Computed values

formula & space group & functional & remark & result \\
\hline
tetragonal AlZn$_{2}$AgS$_{4}$ & #121 & DFT (r2SCAN) & signs depend on the cell's orientation & lattice contribution to the linear electro-optic coefficient r$_{41}$ 0.78 pm/V; lattice contribution to the linear electro-optic coefficient r$_{63}$ 0.67 pm/V \\
monoclinic CsNa$_{2}$Be$_{6}$B$_{5}$O$_{15}$ & #5 & DFT (r2SCAN) & signs depend on the cell's orientation & lattice contribution to the linear electro-optic coefficient r$_{22}$ 0.12 pm/V; lattice contribution to the linear electro-optic coefficient r$_{43}$ -0.03 pm/V; lattice contribution to the linear electro-optic coefficient r$_{32}$ -0.07 pm/V; lattice contribution to the linear electro-optic coefficient r$_{61}$ -0.20 pm/V; lattice contribution to the linear electro-optic coefficient r$_{63}$ 0.02 pm/V; lattice contribution to the linear electro-optic coefficient r$_{52}$ 0.00 pm/V \\
monoclinic GeO$_{2}$ & #9 & DFT (r2SCAN) & signs depend on the cell's orientation & lattice contribution to the linear electro-optic coefficient r$_{11}$ -0.75 pm/V; lattice contribution to the linear electro-optic coefficient r$_{53}$ 0.29 pm/V; lattice contribution to the linear electro-optic coefficient r$_{21}$ 0.07 pm/V; lattice contribution to the linear electro-optic coefficient r$_{31}$ -0.07 pm/V; lattice contribution to the linear electro-optic coefficient r$_{23}$ 0.28 pm/V; lattice contribution to the linear electro-optic coefficient r$_{42}$ 0.03 pm/V \\
rhombohedral TlCdN$_{3}$O$_{6}$ & #146 & DFT (r2SCAN) & signs depend on the cell's orientation & lattice contribution to the linear electro-optic coefficient r$_{33}$ 0.40 pm/V; lattice contribution to the linear electro-optic coefficient r$_{11}$ 2.61 pm/V; lattice contribution to the linear electro-optic coefficient r$_{13}$ 1.14 pm/V; lattice contribution to the linear electro-optic coefficient r$_{51}$ 0.88 pm/V; lattice contribution to the linear electro-optic coefficient r$_{41}$ 1.57 pm/V; lattice contribution to the linear electro-optic coefficient r$_{22}$ -0.81 pm/V \\
rhombohedral TiIn$_{2}$MgO$_{6}$ & #146 & DFT (r2SCAN) & signs depend on the cell's orientation & lattice contribution to the linear electro-optic coefficient r$_{33}$ -6.15 pm/V; lattice contribution to the linear electro-optic coefficient r$_{13}$ -3.11 pm/V; lattice contribution to the linear electro-optic coefficient r$_{11}$ -1.92 pm/V; lattice contribution to the linear electro-optic coefficient r$_{51}$ -1.47 pm/V; lattice contribution to the linear electro-optic coefficient r$_{22}$ 0.72 pm/V; lattice contribution to the linear electro-optic coefficient r$_{41}$ 0.34 pm/V \\
cubic Al$_{3}$K$_{4}$Si$_{3}$O$_{12}$Cl & #218 & DFT (r2SCAN) & signs depend on the cell's orientation & lattice contribution to the linear electro-optic coefficient r$_{41}$ 0.52 pm/V \\
orthorhombic BaS$_{3}$ & #18 & r²SCAN and r²SCAN+rVV10 & signs depend on the cell's orientation & lattice contribution to the linear electro-optic coefficient r$_{41}$ -0.25 pm/V; lattice contribution to the linear electro-optic coefficient r$_{63}$ -0.10 pm/V; lattice contribution to the linear electro-optic coefficient r$_{52}$ 0.54 pm/V \\
orthorhombic AlLa$_{3}$O$_{6}$ & #36 & DFT (r2SCAN) & signs depend on the cell's orientation & lattice contribution to the linear electro-optic coefficient r$_{51}$ -1.30 pm/V; lattice contribution to the linear electro-optic coefficient r$_{13}$ -1.06 pm/V; lattice contribution to the linear electro-optic coefficient r$_{23}$ -1.20 pm/V; lattice contribution to the linear electro-optic coefficient r$_{33}$ 0.02 pm/V; lattice contribution to the linear electro-optic coefficient r$_{42}$ -0.17 pm/V \\
orthorhombic In$_{2}$Ba$_{2}$O$_{5}$ & - & DFT (r2SCAN) & signs depend on the cell's orientation & lattice contribution to the linear electro-optic coefficient r$_{33}$ -2.75 pm/V; lattice contribution to the linear electro-optic coefficient r$_{13}$ 1.90 pm/V; lattice contribution to the linear electro-optic coefficient r$_{51}$ 0.88 pm/V; lattice contribution to the linear electro-optic coefficient r$_{23}$ 0.61 pm/V; lattice contribution to the linear electro-optic coefficient r$_{42}$ 0.36 pm/V \\
natrolite (Na$_{2}$Al$_{2}$Si$_{3}$O$_{10}$·2H$_{2}$O) & - & DFT (r2SCAN) & signs depend on the cell's orientation & lattice contribution to the linear electro-optic coefficient r$_{13}$ 0.84 pm/V; lattice contribution to the linear electro-optic coefficient r$_{23}$ -0.81 pm/V; lattice contribution to the linear electro-optic coefficient r$_{51}$ 0.61 pm/V; lattice contribution to the linear electro-optic coefficient r$_{42}$ -0.52 pm/V; lattice contribution to the linear electro-optic coefficient r$_{33}$ 0.40 pm/V \\
orthorhombic ZnCa$_{2}$P$_{2}$ & #36 & DFT (r2SCAN) & signs depend on the cell's orientation & lattice contribution to the linear electro-optic coefficient r$_{23}$ 0.77 pm/V; lattice contribution to the linear electro-optic coefficient r$_{51}$ -0.15 pm/V; lattice contribution to the linear electro-optic coefficient r$_{33}$ -0.51 pm/V; lattice contribution to the linear electro-optic coefficient r$_{13}$ 0.33 pm/V; lattice contribution to the linear electro-optic coefficient r$_{42}$ -0.22 pm/V \\
orthorhombic Ag$_{2}$O$_{3}$ & #43 & DFT (r2SCAN) & signs depend on the cell's orientation & lattice contribution to the linear electro-optic coefficient r$_{33}$ 1.29 pm/V; lattice contribution to the linear electro-optic coefficient r$_{51}$ 0.79 pm/V; lattice contribution to the linear electro-optic coefficient r$_{42}$ 0.18 pm/V; lattice contribution to the linear electro-optic coefficient r$_{23}$ 0.35 pm/V; lattice contribution to the linear electro-optic coefficient r$_{13}$ 0.55 pm/V \\
Ba3SrMg4F16 & Cm & DFT (r2SCAN) & signs depend on the cell's orientation & lattice contribution to the linear electro-optic coefficient r$_{31}$ -1.79 pm/V; lattice contribution to the linear electro-optic coefficient r$_{13}$ 0.67 pm/V; lattice contribution to the linear electro-optic coefficient r$_{23}$ 0.68 pm/V; lattice contribution to the linear electro-optic coefficient r$_{62}$ 0.30 pm/V; lattice contribution to the linear electro-optic coefficient r$_{33}$ -0.39 pm/V; lattice contribution to the linear electro-optic coefficient r$_{11}$ 0.36 pm/V \\
MgIn2GeO6 & R3 & DFT (r2SCAN) & signs depend on the cell's orientation & lattice contribution to the linear electro-optic coefficient r$_{13}$ -2.26 pm/V; lattice contribution to the linear electro-optic coefficient r$_{33}$ -1.91 pm/V; lattice contribution to the linear electro-optic coefficient r$_{11}$ -0.28 pm/V; lattice contribution to the linear electro-optic coefficient r$_{22}$ -0.25 pm/V; lattice contribution to the linear electro-optic coefficient r$_{51}$ -0.23 pm/V; lattice contribution to the linear electro-optic coefficient r$_{41}$ 0.07 pm/V \\
Zr2RuPtSb2 & I-42d & DFT (r2SCAN) & signs depend on the cell's orientation & lattice contribution to the linear electro-optic coefficient r$_{63}$ 1.21 pm/V; lattice contribution to the linear electro-optic coefficient r$_{41}$ 0.98 pm/V \\